Computed values

Calculations on the gas-phase reaction Si(CH3)3(OCH3) + Si(OH)2(OSiH3)2 → Si(CH3)3(OSi(OH)(OSiH3)2) + CH3OH (second reactant: a molecular model of a geminal silanol; surface modeled: silica) with PW6B95-D3(BJ)//ωB97X-D3(BJ) (remark: not checked against measurements) yield a ΔH‡(298 K) relative to separated reactants on the singlet surface of 88.9 kJ mol⁻¹.
Calculations on a C atom (bonded to 3 C and N; C-C 1.52 to 1.53 Å, C-N 1.55 Å) of intact adsorbed SiH2(NHtBu)2 on uncovered (111) face of CoSi2 with a terminal silicon–cobalt–silicon trilayer (θ = 0.91 nm⁻²) with r2SCAN on r2SCAN+rVV10 geometries (remark: at best metastable, as a reacted form is lower) yield a C Bader charge (ground state) of 0.30 e, an atoms-in-molecules (AIM) charge on C with the core vacancy present and its charge counted of -0.73 e and a Bader electrons gained by the adsorbate upon core-hole creation (overestimates the charge transfer) of 0.39.
With r2SCAN with HSE06 band edges, we obtain for an Al(Mg) center in cubic MgO (Fm-3m, no. 225) (using elemental reference phases for the atomic chemical potentials) (remark: not checked against measurements) a ΔHf (EF = E_VBM + Eg/2) of -0.43 eV and a defect charge state q (EF at midgap) of 1 e.
Calculations on gaseous Se(vinyl)Cl (name: chloro(vinyl)selenium) with r2SCAN-D4//ωB97X-D3(BJ) (remark: not checked against measurements) yield a vertical ionisation energy (VIE) of 8.45 eV, an adiabatic ionisation energy of 8.37 eV, a VEA of 0.44 eV, an EA (adiabatic) of 1.81 eV and an anion vertical electron detachment energy (VEDE) of 2.99 eV.
With rev-vdW-DF2, we obtain for the reaction Ru(hfac)* → Ru* + hfac* on Ru(0001) (hfac: hexafluoroacetylacetonate) (remark: an earlier saddle may be higher) a breaking Ru-O bond distance at the TS of 2.83 Å, an abs(ν_imag) at the TS, rigid slab of 21 cm^-1, a net charge on the adsorbate at the saddle point (Bader partitioning) of -1.34 e and a ZPVE correction to the forward barrier height of -0.02 eV.
With LC-ωPBE-D3(BJ)/SMD//B3LYP-D4, we obtain for hydrolysis of the Si–Ge bond in the SiGe cluster model SiH2F-GeH3 by H2O in aqueous solution (neat H₂O, associative path, 3 added explicit H₂O) (remark: this method missed its lab check; ωB97M-V's barriers for Ge and SiGe are far above those from measured etch rates) a free energy of activation ΔG_act (25 °C, max. rise from reactants or any prior minimum) of 88.2 kJ mol⁻¹ and a log₁₀(k_TST/s⁻¹) per bond (pure H₂O, 25 °C) of -2.7.
Calculations on B on Si's site next to interstitial C in 4H-SiC (P63mc) (4H polytype, charge -1, Cs symmetry, atom: the defect's B, with 3 C as neighbours) with r2SCAN yield an on-site force constant along the stiffest axis (all other atoms fixed) of 41.5 eV/Å², an on-site IFC (intermediate axis, other atoms fixed) of 28.0 eV/Å² and an on-site force constant along the softest direction (all other atoms fixed) of 13.4 eV/Å².
With ωB97M(2)//PBE0-D3(BJ), we obtain for the gas-phase reaction Ge(SiMe3)4 → Ge(SiMe3)3 + SiMe3 a bond dissociation enthalpy (BDE) at 298 K of 317.8 kJ mol⁻¹.
With r2SCAN+rVV10, we obtain for perovskite SrTiO3 with 2 Sr replaced by Ca in a supercell of 8 formula units (one quasi-random cell, stress-free, space group Pmm2) (remark: not checked against measurements) a mean Ca–X distance (X = bonded atom) of 2.587 Å, a length of the shortest bond to any calcium atom of 2.411 Å, an effective number of nearest neighbors around Ca of 9.1, a maximum deviation of calcium from its ideal crystallographic position of 0.26 Å, a mean Sr–X distance (X = bonded atom) of 2.698 Å and a length of the shortest bond to any strontium atom of 2.509 Å.
With ωB97M-V//r2SCAN+rVV10, we obtain for the reaction O-H* + SiMe3(NMe2) → O-SiMe3* + HNMe2 (first ligand exchange) on hydroxylated (001) surface of monoclinic HfO2, bearing 7.6 bridging OH groups per square nanometre (A = 1.06 nm² per surface cell) (remark: r2SCAN+rVV10 missed its lab check on barriers) a ΔE‡ (from the adsorbed state) of 0.67 eV, a relative energy of the transition state (zero = separated reactants) of -0.28 eV, an Ea,rev (from adsorbed products) of 1.27 eV and a ΔE‡_overall, largest rise from any state to a subsequent one, desorption step included of 0.67 eV.
With CCSD(T)//ωB97X-D3(BJ), we obtain for the gas-phase ion-pair formation e⁻ + SiMe3I → SiMe3⁺ + I⁻ + e⁻ (remark: not checked against measurements) a 0 K thermochemical threshold energy of 6.79 eV.
With rev-vdW-DF2//r2SCAN+rVV10, we obtain for Al(NMe2)3 adsorbed on bare α-Al2O3(0001) (0.73 intact molecules per nm²) (remark: not checked against measurements; partly dissociated, with a bond stretched by over 18%; counts from the monomer, though the vapour can be largely dimers) a ΔE_ads (negative means binding) of -6.07 eV.